Calculated properties

[r2SCAN] Sc6P3Se2S (No. 12): elastic stiffness constant C11 = 209 GPa, elastic stiffness constant C12 = 36.7 GPa, elastic stiffness constant C13 = 41.6 GPa, elastic stiffness constant C22 = 183 GPa, elastic stiffness constant C23 = 71.3 GPa, elastic stiffness constant C33 = 175 GPa
[r2SCAN] NaBi2Sb3O11 (Pn-3): elastic stiffness constant C11 = 248 GPa, elastic stiffness constant C12 = 63.0 GPa, elastic stiffness constant C44 = 44.6 GPa
[r2SCAN] NaSbP2S6 (No. 14): elastic stiffness constant C44 = 13.4 GPa, elastic stiffness constant C55 = 9.0 GPa, elastic stiffness constant C66 = 13.2 GPa, elastic stiffness constant C15 = -0.7 GPa, elastic stiffness constant C25 = 0.9 GPa, elastic stiffness constant C35 = -0.3 GPa
[r²SCAN+U] Rb2Fe(SO4)2·6H2O (No. 14): elastic stiffness constant C11 = 37.6 GPa, elastic stiffness constant C12 = 21.8 GPa, elastic stiffness constant C13 = 21.6 GPa, elastic stiffness constant C22 = 44.8 GPa, elastic stiffness constant C23 = 16.1 GPa, elastic stiffness constant C33 = 38.6 GPa
[r2SCAN] Al3CuPd4 (No. 123): elastic stiffness constant C11 = 196 GPa, elastic stiffness constant C12 = 163 GPa, elastic stiffness constant C13 = 157 GPa, elastic stiffness constant C33 = 198 GPa, elastic stiffness constant C44 = 92.5 GPa, elastic stiffness constant C66 = 93.8 GPa
[r²SCAN+rVV10] La6BiAs5 (C2/m): elastic stiffness constant C44 = 54.9 GPa, elastic stiffness constant C55 = 55.0 GPa, elastic stiffness constant C66 = 42.0 GPa, elastic stiffness constant C15 = -18.0 GPa, elastic stiffness constant C25 = 18.2 GPa, elastic stiffness constant C35 = 0.1 GPa
[r2SCAN] KTaP2O6(P2O7) (P212121): elastic stiffness constant C11 = 88.9 GPa, elastic stiffness constant C12 = 19.6 GPa, elastic stiffness constant C13 = 13.2 GPa, elastic stiffness constant C22 = 149 GPa, elastic stiffness constant C23 = 4.3 GPa, elastic stiffness constant C33 = 39.7 GPa
[r²SCAN+U] Ca2FeIrO6 (P21/c): elastic stiffness constant C44 = 94.4 GPa, elastic stiffness constant C55 = 69.5 GPa, elastic stiffness constant C66 = 88.0 GPa, elastic stiffness constant C15 = -9.5 GPa, elastic stiffness constant C25 = -2.0 GPa, elastic stiffness constant C35 = 6.7 GPa
[r2SCAN] Au2InSn2 (P21/m): elastic stiffness constant C11 = 112 GPa, elastic stiffness constant C12 = 55.9 GPa, elastic stiffness constant C13 = 56.6 GPa, elastic stiffness constant C22 = 63.5 GPa, elastic stiffness constant C23 = 61.3 GPa, elastic stiffness constant C33 = 77.9 GPa
[r2SCAN] Pt2ScLaSi2 (No. 164): elastic stiffness constant C11 = 258 GPa, elastic stiffness constant C12 = 105 GPa, elastic stiffness constant C13 = 78.1 GPa, elastic stiffness constant C33 = 172 GPa, elastic stiffness constant C44 = 52.7 GPa, elastic stiffness constant C14 = 11.0 GPa
[r2SCAN] WScSi (No. 62): elastic stiffness constant C44 = 127 GPa, elastic stiffness constant C55 = 96.2 GPa, elastic stiffness constant C66 = 134 GPa
[r²SCAN+rVV10] C26H32F2S2 (P-1): elastic stiffness constant C44 = 4.2 GPa, elastic stiffness constant C55 = 7.5 GPa, elastic stiffness constant C66 = 3.3 GPa, elastic stiffness constant C14 = -0.3 GPa, elastic stiffness constant C15 = -0.2 GPa, elastic stiffness constant C16 = 0.3 GPa
[r²SCAN+rVV10] Sc2Te3 (No. 15): elastic stiffness constant C11 = 71.5 GPa, elastic stiffness constant C12 = 21.2 GPa, elastic stiffness constant C13 = 25.7 GPa, elastic stiffness constant C22 = 88.1 GPa, elastic stiffness constant C23 = 31.5 GPa, elastic stiffness constant C33 = 84.8 GPa
[r²SCAN+rVV10] NaOH (No. 11): elastic stiffness constant C46 = 0.7 GPa
[r2SCAN] Y2MoO3(SeO3)3 (P-1): elastic stiffness constant C11 = 160 GPa, elastic stiffness constant C12 = 55.8 GPa, elastic stiffness constant C13 = 40.3 GPa, elastic stiffness constant C22 = 178 GPa, elastic stiffness constant C23 = 32.7 GPa, elastic stiffness constant C33 = 155 GPa
[r2SCAN] ZnRb2O2 (No. 14): elastic stiffness constant C44 = 13.0 GPa, elastic stiffness constant C55 = 13.8 GPa, elastic stiffness constant C66 = 12.7 GPa, elastic stiffness constant C15 = -5.7 GPa, elastic stiffness constant C25 = -3.4 GPa, elastic stiffness constant C35 = -4.5 GPa